DFT results

formula, case, functional, remark, result
dimerized Si(100)-(2×1) surface saturated with one H atom per dimer atom, "reaction Si-H* + Mo(cht)(CO)3 → Si-Mo(CO)3(cht·H)* (Mo(cht)(CO)3 = tricarbonyl(cycloheptatriene)molybdenum), 1.18 nm² slab cell, gas phase at 10 Pa", transition-state theory on optB88-vdW//r2SCAN+rVV10, r2SCAN+rVV10 missed its lab check on sticking probabilities, "Arrhenius activation energy of the reaction from the adsorbed state at 250 °C 1.06 eV; log10 of the first-order rate constant for reaction of the adsorbed species, in s⁻¹, at 250 °C 2.6; lg(k_rev/s⁻¹), T = 250 °C 7.4; log10 of the forward rate per site in s⁻¹ at 250 °C, ignoring the reverse reaction -5.2"
bare W(110), "reaction HfCp(NMe2)3 → C11H22HfN3* + H* (by C-H scission; HfCp(NMe2)3 = (cyclopentadienyl)tris(dimethylamido)hafnium) at a full inhibitor layer of butanoic acid (bound by nPrCOOH → C4H7O* + O* + ½ H2; 4.0 per nm²), less one molecule per cell,, 1.48 nm² cell, gas at 10 Pa", transition-state theory on r2SCAN+rVV10, not checked against measurements; with estimated vibrations, "Arrhenius activation energy of the reaction from the adsorbed state at 250 °C 1.01 eV; log10 of the prefactor of the reaction from the adsorbed state in s⁻¹ at 250 °C 13.1; log10 of the first-order rate constant for reaction of the adsorbed species, in s⁻¹, at 250 °C 3.3; lg(k_rev/s⁻¹), T = 250 °C 4.3; log10 of the reaction probability per surface collision at 250 °C -2.7"
AlN(0001) with 75% of the surface Al atoms bearing NH2 and 25% bearing NH3, "reaction N-H* + HfCpCl3 → N-Hf(C5H5)Cl2* + HCl (HfCpCl3 = trichloro(cyclopentadienyl)hafnium), 1.00 nm² slab cell, gas phase at 10 Pa", transition-state theory on r2SCAN+rVV10, this method missed its lab check on sticking probabilities; the polar slab has an unscreened field, "Arrhenius activation energy of the reaction from the adsorbed state at 250 °C 1.03 eV; log10 of the prefactor of the reaction from the adsorbed state in s⁻¹ at 250 °C 10.5; log10 of the first-order rate constant for reaction of the adsorbed species, in s⁻¹, at 250 °C 0.6; log10 of the reaction probability per surface collision at 250 °C -11.7"
non-crystalline Si3N4 with 4.3 surface NH2 and 4.3 surface NH per square nanometer, "reaction N-H* + benzaldehyde → N-(benzaldehyde·H)*, 1.16 nm² slab cell, gas phase at 10 Pa", transition-state theory on ωB97M-V//r2SCAN+rVV10, r2SCAN+rVV10 missed its lab check on sticking probabilities; its edge-sharing tetrahedra may be unusually reactive; one patch of a glass that a learned potential made; the slab has a lower form, "Arrhenius activation energy of the reaction from the adsorbed state at 250 °C 1.07 eV; log10 of the first-order rate constant for reaction of the adsorbed species, in s⁻¹, at 250 °C -0.4; lg(k_rev/s⁻¹), T = 250 °C -0.7; log10 of the forward rate per site in s⁻¹ at 250 °C, ignoring the reverse reaction -6.2"
bare Ru(0001) surface, "reaction EtOH → C2H5O* + H* (by C-H scission; EtOH = ethanol), 1.01 nm² slab cell, gas phase at 10 Pa", transition-state theory on rev-vdW-DF2//r2SCAN+rVV10, this method missed its lab check on sticking probabilities, "Arrhenius activation energy of the reaction from the adsorbed state at 250 °C 0.46 eV; log10 of the first-order rate constant for reaction of the adsorbed species, in s⁻¹, at 250 °C 7.6; lg(k_rev/s⁻¹), T = 250 °C 5.8; log10 of the reaction probability per surface collision at 250 °C -1.8"
amorphous SiO2 with 4.1 OH/nm², "reaction O-H* + Ir(acac)3 → O-Ir(acac)2* + Hacac (Ir(acac)3 = tris(acetylacetonato)iridium) at a full inhibitor layer of (dimethylamino)trimethylsilane (bound by SiMe3(NMe2) + H* → SiC3H9* + C2H7N; 2.8 per nm²), less one molecule per cell,, 1.45 nm² slab cell, gas phase at 10 Pa", transition-state theory on HSE06-D3(BJ)//r2SCAN+rVV10, "not checked against measurements; from a constrained structure, not a true saddle; one patch of a glass that a learned potential made; the slab has a lower form; the top may be a constrained point on the way into the layer; with estimated vibrations", "Arrhenius activation energy of the reaction from the adsorbed state at 250 °C 2.24 eV; log10 of the first-order rate constant for reaction of the adsorbed species, in s⁻¹, at 250 °C -11.0; lg(k_rev/s⁻¹), T = 250 °C 4.7; log10 of the reaction probability per surface collision at 250 °C -22.4"
bare Cu(111), "reaction [C4H9O3P]H* + Hf(OtBu)4 → [C4H9O3P]Hf(OtBu)3* + tBuOH (Hf(OtBu)4 = tetrakis(tert-butoxo)hafnium) at a full inhibitor layer of butylphosphonic acid (bound by BuPO3H2 → PC4H10O3* + ½ H2; 5.4 per nm²), less one molecule per cell,, 1.48 nm² cell, gas at 10 Pa", transition-state theory on rev-vdW-DF2//r2SCAN+rVV10, not checked against measurements; a higher saddle may lie on the way; an unconfirmed saddle; the reference layer relaxed to a lower form; with estimated vibrations, "Arrhenius activation energy of the reaction from the adsorbed state at 250 °C 3.09 eV; log10 of the first-order rate constant for reaction of the adsorbed species, in s⁻¹, at 250 °C -17.1; log10 of the reaction probability per surface collision at 250 °C -32.6"
amorphous Al2O3 with 7.2 OH/nm², "reaction O-H* + SiH3Cl → O-SiH3* + HCl, 1.11 nm² slab cell, gas phase at 10 Pa", transition-state theory on rev-vdW-DF2//r2SCAN+rVV10, this method missed its lab check on sticking probabilities; a higher saddle may lie on the way; includes a surface proton's move; one patch of a glass that a learned potential made; other bonds change too; the saddle may be that of another motion; the slab has a lower form, "Arrhenius activation energy of the reaction from the adsorbed state at 250 °C 0.70 eV; log10 of the first-order rate constant for reaction of the adsorbed species, in s⁻¹, at 250 °C 5.7"